Calculated properties

r²SCAN+rVV10 gives a C atom (in a molecule with no bond to the surface; bonded to 2 C and S) of intact adsorbed PhSH on low-cristobalite SiO<sub>2</sub> (101) facet terminated by single silanols at 4.9/nm² (surface coverage 0.61 nm⁻²) a C-C bond distance of 1.40 angstrom, a bonded C–S distance of 1.76 angstrom and a height relative to the topmost heavy atom of the surface before adsorption of 2.1 angstrom.